We ran r2SCAN with a full core hole on an O atom (neighbours Zn at 1.88 Å (which has 4 O), Zn at 1.90 Å (4 O), In at 2.00 Å (5 O)) in amorphous InGaZnO4 (non-defective cell, melt-quench realization 7, spectrum broadened by 1 eV, photon energies calibrated using the experimental ZnO peak) (remark: such values missed their lab check; a learned potential made the glass) and found that its O K-edge absorption threshold (taken at a cross-section of 0.25 Mb) is 531.62 eV, its center of gravity of the O K-edge absorption from 528 to 548 eV is 538.75 eV, its O K-edge NEXAFS peak position (1st of 3) is 536.1 eV, its E_peak (O K-edge XAS, 2nd of 3 peaks) is 539.2 eV and its photon energy at the 3rd of 3 O K-edge absorption maxima is 547.0 eV.